First-principles data

bare TiN(100), (2,4-dimethylpentadienyl)(ethylcyclopentadienyl)ruthenium adsorbed on a full inhibitor layer of butanal (bound by butanal → C4H7O* + ½ H2; 5.6 per nm²), 1.78 nm² cell, gas at 10 Pa / transition-state theory on r2SCAN+rVV10 (remark: not checked against measurements; with estimated vibrations) / log10 of the equilibrium site occupancy (fraction of sites) by the intact molecule at 250 °C, neglecting reactions -10.3
a-Si3N4 slab terminated by NH2 (4.3 nm⁻²) and NH (4.3 nm⁻²), H2O adsorbed on a full inhibitor layer of trichloro(propyl)silane (bound by Si(nPr)Cl3 + H* → SiC3H7Cl2* + HCl; 2.6 per nm²), A = 1.16 nm², P = 10 Pa / transition-state theory on optB88-vdW//r2SCAN+rVV10 (remark: r2SCAN+rVV10 missed its lab check on layers' densities and losses; one patch of a glass that a learned potential made; the slab has a lower form) / log10 of the equilibrium site occupancy (fraction of sites) by the intact molecule at 250 °C, neglecting reactions -7.9
a-SiO2 with a surface OH coverage of 4.1 per nm², MoF6 adsorbed on a full inhibitor layer of bis(dimethylamino)dimethylsilane (bound by SiMe2(NMe2)2 + H* → SiC4H12N* + C2H7N; 2.1 per nm²), less one molecule per cell,, A = 1.45 nm², P = 10 Pa / transition-state theory on optB88-vdW//r2SCAN+rVV10 (remark: not checked against measurements; its electronic state is in doubt; one patch of a glass that a learned potential made; the reference layer relaxed to a lower form; the slab has a lower form; with estimated vibrations) / log10 of the equilibrium site occupancy (fraction of sites) by the intact molecule at 400 °C, neglecting reactions -7.7
clean Mo(110) surface, bis(ethylbenzene)molybdenum adsorbed on a full inhibitor layer of acetylacetone (enol) (bound by Hacac → C5H7O2* + ½ H2; 3.3 per nm²), A = 1.54 nm², P = 10 Pa / transition-state theory on rev-vdW-DF2//r2SCAN+rVV10 (remark: not checked against measurements; with estimated vibrations) / log10 of the equilibrium site occupancy (fraction of sites) by the intact molecule at 250 °C, neglecting reactions -9.2
Cu2O(100) with 5.6 bridging OH/nm² (model of native copper oxide), bis(ethylcyclopentadienyl)ruthenium adsorbed on a full inhibitor layer of butanethiol (bound by BuSH + OH* → C4H9S* + H2O; 5.6 per nm²), less one molecule per cell,, A = 1.43 nm², P = 10 Pa / transition-state theory on r2SCAN+rVV10 (remark: not checked against measurements; with estimated vibrations) / log10 of the equilibrium site occupancy (fraction of sites) by the intact molecule at 250 °C, neglecting reactions -8.3
clean Ru(0001) surface, MoCl5 adsorbed on a full inhibitor layer of butanal (bound by butanal → C4H7O* + ½ H2; 3.8 per nm²), A = 1.57 nm², P = 10 Pa / transition-state theory on rev-vdW-DF2//r2SCAN+rVV10 (remark: not checked against measurements; it binds more strongly between the inhibitors; the adsorbed precursor is ionized, so this holds only at about one per cell; with estimated vibrations) / log10 of the equilibrium site occupancy (fraction of sites) by the intact molecule at 400 °C, neglecting reactions -5.3
monoclinic ZrO2(-111), hydroxylated (4.5 bridging OH per nm²), bis(ethylcyclopentadienyl)ruthenium adsorbed on a full inhibitor layer of acetic acid (bound by AcOH + OH* → C2H3O2* + H2O; 4.5 per nm²), less one molecule per cell,, A = 1.33 nm², P = 10 Pa / transition-state theory on rev-vdW-DF2//r2SCAN+rVV10 (remark: not checked against measurements; with estimated vibrations) / log10 of the equilibrium site occupancy (fraction of sites) by the intact molecule at 250 °C, neglecting reactions -6.5
clean W(110) surface, (cyclopentadienyl)trimethoxohafnium adsorbed on a full inhibitor layer of (dimethylamino)trimethylsilane (bound by SiMe3(NMe2) → SiC5H14N* + ½ H2; 2.0 per nm²), less one molecule per cell,, A = 1.48 nm², P = 10 Pa / transition-state theory on r2SCAN+rVV10 (remark: not checked against measurements; with estimated vibrations) / log10 of the equilibrium site occupancy (fraction of sites) by the intact molecule at 250 °C, neglecting reactions 0.0
a-TiO2 with a surface OH coverage of 4.1 per nm², H2O adsorbed on a full inhibitor layer of ethanol (bound by EtOH + OH* → C2H5O* + H2O; 4.1 per nm²), A = 1.46 nm², P = 10 Pa / transition-state theory on rev-vdW-DF2//r2SCAN+rVV10 (remark: r2SCAN+rVV10 missed its lab check on layers' densities and losses; one patch of a glass that a learned potential made) / log10 of the equilibrium site occupancy (fraction of sites) by the intact molecule at 250 °C, neglecting reactions -6.1
a-HfO2 with a surface OH coverage of 6.7 per nm², (ethylcyclopentadienyl)(pyrrolyl)ruthenium adsorbed, A = 1.19 nm², P = 10 Pa / transition-state theory on rev-vdW-DF2//r2SCAN+rVV10 (remark: not checked against measurements; one patch of a glass that a learned potential made) / log10 of the equilibrium site occupancy (fraction of sites) by the intact molecule at 250 °C, neglecting reactions -0.4
clean Pt(111) surface, tetrakis(ethylmethylamido)hafnium adsorbed, A = 1.07 nm², P = 10 Pa / transition-state theory on optB88-vdW//r2SCAN+rVV10 (remark: not checked against measurements; crowded by its periodic images; its electronic state is in doubt) / log10 of the equilibrium site occupancy (fraction of sites) by the intact molecule at 250 °C, neglecting reactions 0.0
clean Rh(111) surface, HfCl4 adsorbed, A = 0.99 nm², P = 10 Pa / transition-state theory on rev-vdW-DF2//r2SCAN+rVV10 (remark: this method missed its lab check on desorption; its electronic state is in doubt; r2SCAN+rVV10's magnetism here may be an artefact) / log10 of the equilibrium site occupancy (fraction of sites) by the intact molecule at 250 °C, neglecting reactions 0.0
clean Cu(111) surface, benzoic acid adsorbed, A = 0.88 nm², P = 10 Pa / transition-state theory on r2SCAN+rVV10 / log10 of the equilibrium site occupancy (fraction of sites) by the intact molecule at 250 °C, neglecting reactions -3.9
AlN(0001), with NH2 on three in four of the top Al atoms and NH3 on the rest, aniline adsorbed, 1.00 nm² cell, gas at 10 Pa / transition-state theory on ωB97M-V//r2SCAN+rVV10 (remark: not checked against measurements; the polar slab has an unscreened field) / log10 of the equilibrium site occupancy (fraction of sites) by the intact molecule at 250 °C, neglecting reactions -6.3
a-Al2O3 with a surface OH coverage of 7.2 per nm², Mo(CO)6 adsorbed on a full inhibitor layer of 2,2,6,6-tetramethyl-3,5-heptanedione (enol) (bound by Hthd + OH* → C11H19O2* + H2O; 1.8 per nm²), A = 1.11 nm², P = 10 Pa / transition-state theory on r2SCAN+rVV10 (remark: not checked against measurements; one patch of a glass that a learned potential made; the slab has a lower form; with estimated vibrations) / log10 of the equilibrium site occupancy (fraction of sites) by the intact molecule at 250 °C, neglecting reactions -9.5
amorphous MoO3 with 4.1 OH per nm² (a model of molybdenum's native oxide), acetic acid adsorbed, 1.46 nm² cell, gas at 10 Pa / transition-state theory on optB88-vdW//r2SCAN+rVV10 (remark: not checked against measurements; one patch of a glass that a learned potential made) / log10 of the equilibrium site occupancy (fraction of sites) by the intact molecule at 250 °C, neglecting reactions -2.9
clean C54-TiSi2(001), ethanol adsorbed, A = 1.57 nm², P = 10 Pa / transition-state theory on rev-vdW-DF2//r2SCAN+rVV10 (remark: not checked against measurements; the slab has a lower form) / log10 of the equilibrium site occupancy (fraction of sites) by the intact molecule at 250 °C, neglecting reactions -1.7
bare Si(100) slab with buckled Si–Si dimers in p(2×2) periodicity, Si2H6 adsorbed, A = 1.18 nm², P = 10 Pa / transition-state theory on rev-vdW-DF2//r2SCAN+rVV10 (remark: this method missed its lab check on desorption) / log10 of the equilibrium site occupancy (fraction of sites) by the intact molecule at 250 °C, neglecting reactions -6.4
amorphous WO3 surface bearing 4.1 OH groups per square nanometer, a model of the native oxide on W metal, H2O adsorbed on a full inhibitor layer of butanethiol (bound by BuSH + OH* → C4H9S* + H2O; 4.1 per nm²), A = 1.46 nm², P = 10 Pa / transition-state theory on optB88-vdW//r2SCAN+rVV10 (remark: r2SCAN+rVV10 missed its lab check on layers' densities and losses; one patch of a glass that a learned potential made) / log10 of the equilibrium site occupancy (fraction of sites) by the intact molecule at 250 °C, neglecting reactions -5.8